Formula  Symmetry  System  measured  Theory  Calculated band gap [eV]
Ta2W  -  (110) film, about 9 Å thick ({611} on the underlying cubic axes)  -  GGA-PBEsol  0.00
AgAu3In  C2/c  -  -  vdW-DF-cx  0.00
Ca2ZnCdAsP  Pm  -  -  TASK  1.65
chalcopyrite lithium aluminum telluride (1 1 0) surface  -  thickness t = 6.7 Å  -  r²SCAN  2.24
ZrTiNb2N4  P3m1  (11-20) surface, 7.5 Å film  -  HSE  0.00
In4BaSb2  #12  -  -  HSE  0.00
CuYOSe (1 0 0) surface  #129  thickness t = 7.7 Å  bulk CuYOSe (P4/nmm): optical gap 2.58 eV (polycrystal, bulk)  HISS  2.23
Mg6ZnBeS8  #38  -  -  GW (G₀W₀@HSE06)  5.29
HfZnN2 (11-20) surface  #156  thickness t = 6.5 Å  -  HSE  3.07
ordered Hg0.75Zn0.25Te (1 0 0) surface  #121  thickness t = 16.0 Å  -  r²SCAN  0.97
Mg3Si2  #127  -  -  AM05  0.00
NiRhBa2 (11-20) surface  #160  thickness t = 4.2 Å  -  HSE  0.00
PtCaSi (0 0 1) surface  #198  thickness t = 6.3 Å  -  HSE  0.00
Nb4SbSe8 (0 0 1) surface  #216  thickness t = 15.8 Å  -  HSE  0.00
AgCuO2  P21/c  (010) surface, 8.2 Å film  -  DFT-LDA  0.00
Sr2PdO4  Pbam  -  -  HISS+SOC  3.06
BiNiHo (1 1 0) surface  #216  thickness t = 4.5 Å  -  PBEsol+U  0.00
Cu2AgPSe4 (1 0 0) surface  #121  thickness t = 5.7 Å  -  N12-SX  2.43
NbCaB4  -  (11-20) film, thickness ≈ 8 Å, Sr substituted for the outermost Ca  -  HSE  0.00
Sn5MgTe6  #12  -  -  HISS  0.56
Ga6P2As3Sb  #25  -  -  HSE12s  1.12
In2Al3Y3N8  #10  -  -  HSE  3.02
CoHfGe (0 0 1) surface  #62  thickness t = 14.2 Å  -  HISS  0.00
Sn2AsTe (11-20) surface  #160  thickness t = 6.1 Å  -  HSE  0.00
ZrRh8Sb2  Immm  (001) surface, 12.1 Å film  -  HSEsol  0.00
Ta4Cr3  P6/mmm  -  -  HSE  0.00
At2Br  #5  sheet, 2-layer  -  TASK  1.39
Ga4AgCa (1 1 0) surface  #12  thickness t = 5.1 Å  -  DFT-LDA  0.00
InB4Sb5 (1 0 0) surface  #44  thickness t = 3.7 Å  -  GGA-PBEsol  0.98
InPt2Sc  #123  -  -  r²SCAN  0.00
LaTeO4F (1 1 0) surface  #12  thickness t = 11.8 Å  -  r²SCAN  3.79
Ga3P2As  C2/m  (001) surface, 10.0 Å film  -  r²SCAN  0.00